r2SCAN+rVV10 run on tetragonal Hg₈Bi in I4/mmm, #139 finished: median-to-maximum ratio of the plasma frequencies along the three principal axes = 0.86, α_sol (flat surface) = 29 %, visible light transmission (VLT) at 10 nm film thickness = 17 %, plasmonic quality factor −ε_1/ε_2 at 532 nm = 0.51, optical reflectivity at a wavelength of 532 nm = 66 %, polarization contrast in reflectance at 532 nm = 7 points
r²SCAN run on D03 Fe₃Ga finished: median-to-maximum ratio of the plasma frequencies along the three principal axes = 1, α_sol (flat surface) = 38 %, visible light transmission (VLT) at 10 nm film thickness = 26 %, plasmonic quality factor −ε_1/ε_2 at 250 nm = 0.129, optical reflectivity at a wavelength of 250 nm = 38 %, polarization contrast in reflectance at 250 nm = 0 points
r2SCAN+rVV10 run on rhombohedral Sc₂N in R3̄m, #166 finished: median-to-maximum ratio of the plasma frequencies along the three principal axes = 1, α_sol (flat surface) = 53 %, visible light transmission (VLT) at 10 nm film thickness = 47 %, plasmonic quality factor −ε_1/ε_2 at 633 nm = 0.00, optical reflectivity at a wavelength of 633 nm = 48 %, polarization contrast in reflectance at 633 nm = 14 points
r²SCAN run on monoclinic LiZn₃Ga in P2₁/m, #11 finished: median-to-maximum ratio of the plasma frequencies along the three principal axes = 0.91, α_sol (flat surface) = 27 %, visible light transmission (VLT) at 200 nm film thickness = 0.00 %, plasmonic quality factor −ε_1/ε_2 at 555 nm = 0.47, optical reflectivity at a wavelength of 555 nm = 72 %, polarization contrast in reflectance at 555 nm = 12 points
r2SCAN+rVV10 run on rhombohedral In₃Te in R3̄m, #166 finished: median-to-maximum ratio of the plasma frequencies along the three principal axes = 0.96, α_sol (flat surface) = 29 %, visible light transmission (VLT) at 10 nm film thickness = 16 %, plasmonic quality factor −ε_1/ε_2 at 633 nm = 0.56, optical reflectivity at a wavelength of 633 nm = 70 %, polarization contrast in reflectance at 633 nm = 4 points
r²SCAN run on monoclinic Zr₅O₂ in C2/c, #15 finished: median-to-maximum ratio of the plasma frequencies along the three principal axes = 0.74, α_sol (flat surface) = 46 %, visible light transmission (VLT) at 10 nm film thickness = 23 %, plasmonic quality factor −ε_1/ε_2 at 633 nm = 0.00, optical reflectivity at a wavelength of 633 nm = 50 %, polarization contrast in reflectance at 633 nm = 4 points
r2SCAN+rVV10 run on tetragonal YCo₂Si₂ in I4/mmm, #139 finished: median-to-maximum ratio of the plasma frequencies along the three principal axes = 0.67, α_sol (flat surface) = 45 %, visible light transmission (VLT) at 10 nm film thickness = 40 %, plasmonic quality factor −ε_1/ε_2 at 633 nm = 0.19, optical reflectivity at a wavelength of 633 nm = 49 %, polarization contrast in reflectance at 633 nm = 24 points
r²SCAN run on rhombohedral Sc₂In₂Se in R3̄m, #166 finished: median-to-maximum ratio of the plasma frequencies along the three principal axes = 1, α_sol (flat surface) = 42 %, visible light transmission (VLT) at 10 nm film thickness = 37 %, plasmonic quality factor −ε_1/ε_2 at 633 nm = 0.24, optical reflectivity at a wavelength of 633 nm = 55 %, polarization contrast in reflectance at 633 nm = 10 points